Calculated properties

Q: What does GGA-PBEsol give for MgGeN2 (R3m)?
A: The wavenumber of the lowest-lying optical phonon at the Brillouin zone centre (negative if imaginary) is 151.2 cm⁻¹.

Task: estimate the r2SCAN meta-GGA result for trigonal ordered In0.5Ga0.5As0.5Sb0.5 (P3m1, #156).
Answer: wavenumber of the lowest-lying optical phonon at the Brillouin zone centre (negative if imaginary) 42.35 cm⁻¹

Q: What does rev-vdW-DF2 give for 1T-PtSe2?
A: The wavenumber of the lowest-lying optical phonon at the Brillouin zone centre (negative if imaginary) is 162.8 cm⁻¹.

Task: estimate the PET-OMAD-S (machine-learned potential) result for Zr2NbVSi4 (Pmmm).
Answer: wavenumber of the lowest-lying optical phonon at the Brillouin zone centre (negative if imaginary) -114.5 cm⁻¹

Q: What does GGA-PBEsol give for 2H-SiC (P63mc)?
A: The wavenumber of the lowest-lying optical phonon at the Brillouin zone centre (negative if imaginary) is 252.2 cm⁻¹.

Q: What does PET-OMat-S (machine-learned potential) give for MgSnSeTe (R3m)?
A: The wavenumber of the lowest-lying optical phonon at the Brillouin zone centre (negative if imaginary) is 65.68 cm⁻¹.

Task: estimate the optB88-vdW result for rhombohedral ordered CdSe0.5Te0.5 (R3m, #160).
Answer: wavenumber of the lowest-lying optical phonon at the Brillouin zone centre (negative if imaginary) 29.64 cm⁻¹

Task: estimate the PET-MAD-S 1.6+D3(BJ) (machine-learned potential) result for Zn2SeTe (P-4m2) (+1% uniaxial strain along [110]).
Answer: wavenumber of the lowest-lying optical phonon at the Brillouin zone centre (negative if imaginary) 67.21 cm⁻¹

Q: What does rev-vdW-DF2 give for 2H-NbS2 (pressurized to 4 GPa)?
A: The wavenumber of the lowest-lying optical phonon at the Brillouin zone centre (negative if imaginary) is 28.76 cm⁻¹.

Task: estimate the GGA-PBEsol result for rhombohedral ordered AlP0.5As0.5 (R3m, #160).
Answer: wavenumber of the lowest-lying optical phonon at the Brillouin zone centre (negative if imaginary) 85.12 cm⁻¹

Q: What does MACE-MPA-0 (machine-learned potential) give for tetragonal InCaRbP2 (P-4m2, #115)?
A: The wavenumber of the lowest-lying optical phonon at the Brillouin zone centre (negative if imaginary) is 30.79 cm⁻¹.

Q: What does PET-MAD-S 1.6+D3(BJ) (machine-learned potential) give for Al2O3 (R3m)?
A: The wavenumber of the lowest-lying optical phonon at the Brillouin zone centre (negative if imaginary) is 233.2 cm⁻¹.

Task: estimate the PET-OMAD-S (machine-learned potential) result for C15 LaNi2 (Fd-3m) (-4.5% biaxial strain in the (001) plane).
Answer: wavenumber of the lowest-lying optical phonon at the Brillouin zone centre (negative if imaginary) 93.26 cm⁻¹

Q: What does GGA-PBEsol give for monoclinic ordered Ge0.125Si0.875C (Pm, #6) (lattice fixed to that of SnSi7C8)?
A: The wavenumber of the lowest-lying optical phonon at the Brillouin zone centre (negative if imaginary) is 158.5 cm⁻¹, the mean electronic dielectric constant ε∞ is 7.445 and the n∞ (orientational average) is 2.729.

Task: estimate the r²SCAN+D4 result for tetragonal LiH2N.
Answer: wavenumber of the lowest-lying optical phonon at the Brillouin zone centre (negative if imaginary) 120.1 cm⁻¹, mean electronic dielectric constant ε∞ 2.613, n∞ (orientational average) 1.617 and birefringence (ne − no) 0.013

Task: estimate the SevenNet-0 (machine-learned potential) result for tetragonal Ag2MgSiS4 (I-4, #82).
Answer: wavenumber of the lowest-lying optical phonon at the Brillouin zone centre (negative if imaginary) 38.09 cm⁻¹

Task: estimate the MACE-MPA-0 (machine-learned potential) result for ScPdZnAl (F-43m).
Answer: wavenumber of the lowest-lying optical phonon at the Brillouin zone centre (negative if imaginary) 93.44 cm⁻¹

Q: What does PET-OMat-S (machine-learned potential) give for orthorhombic NiVGeSi (Pmn21, #31)?
A: The wavenumber of the lowest-lying optical phonon at the Brillouin zone centre (negative if imaginary) is 93.52 cm⁻¹.

Q: What does GGA-PBE give for a 2D form of TaS2?
A: The wavenumber of the lowest-lying optical phonon at the Brillouin zone centre (negative if imaginary) is 219.0 cm⁻¹.

Task: estimate the GGA-PBEsol result for zinc-blende AlN (-1.6% biaxial strain parallel to (001)).
Answer: wavenumber of the lowest-lying optical phonon at the Brillouin zone centre (negative if imaginary) 659.8 cm⁻¹ and mean electronic dielectric constant ε∞ 4.615
As measured, unstrained AlN (zinc blende, F-43m) has an electronic permittivity of 4.2.

Q: What does GGA-PBEsol give for InAlO3 (R-3c)?
A: The wavenumber of the lowest-lying optical phonon at the Brillouin zone centre (negative if imaginary) is -139.0 cm⁻¹, the mean electronic dielectric constant ε∞ is 4.537 and the n∞ (orientational average) is 2.130.

Q: What does GGA-PBEsol give for delta1-MoN (biaxially strained by +2.4% in the (0001) plane, cell otherwise fixed)?
A: The wavenumber of the lowest-lying optical phonon at the Brillouin zone centre (negative if imaginary) is 443.9 cm⁻¹.

Q: What does MACE-MPA-0 (machine-learned potential) give for PdAuSn8 (C222)?
A: The wavenumber of the lowest-lying optical phonon at the Brillouin zone centre (negative if imaginary) is 27.54 cm⁻¹.

Task: estimate the r2SCAN meta-GGA result for tetragonal TiBaO3 (P4mm, #99) (-2% [100] uniaxial strain).
Answer: wavenumber of the lowest-lying optical phonon at the Brillouin zone centre (negative if imaginary) -144.7 cm⁻¹

Q: What does PET-MAD-S 1.6 (machine-learned potential) give for cubic AlAgLi2 (Fm-3m, #225)?
A: The wavenumber of the lowest-lying optical phonon at the Brillouin zone centre (negative if imaginary) is 127.2 cm⁻¹.

Task: estimate the SevenNet-0 (machine-learned potential) result for orthorhombic PtNiSr (Imma, #74).
Answer: wavenumber of the lowest-lying optical phonon at the Brillouin zone centre (negative if imaginary) 60.64 cm⁻¹

Task: estimate the GFN1-xTB (tight binding) result for SiGe (Pm) (-1% uniaxial strain along [001]).
Answer: wavenumber of the lowest-lying optical phonon at the Brillouin zone centre (negative if imaginary) 55.69 cm⁻¹

Q: What does PET-OMat-S (machine-learned potential) give for orthorhombic Co2PtSi6 (Immm, #71)?
A: The wavenumber of the lowest-lying optical phonon at the Brillouin zone centre (negative if imaginary) is 96.62 cm⁻¹.

Q: What does DFT-LDA give for trigonal SnCuAg2 (P3m1, #156)?
A: The wavenumber of the lowest-lying optical phonon at the Brillouin zone centre (negative if imaginary) is 51.03 cm⁻¹.

Task: estimate the SevenNet-0 (machine-learned potential) result for wurtzite InAs (P63mc).
Answer: wavenumber of the lowest-lying optical phonon at the Brillouin zone centre (negative if imaginary) 43.98 cm⁻¹

Q: What does PET-OMat-S (machine-learned potential) give for monoclinic MoTa2GeSi5 (Cm, #8)?
A: The wavenumber of the lowest-lying optical phonon at the Brillouin zone centre (negative if imaginary) is 113.3 cm⁻¹.

Task: estimate the PBE+D3(BJ) result for SrSnO2 (P4mm).
Answer: wavenumber of the lowest-lying optical phonon at the Brillouin zone centre (negative if imaginary) 143.2 cm⁻¹, mean electronic dielectric constant ε∞ 7.872 and n∞ (orientational average) 2.806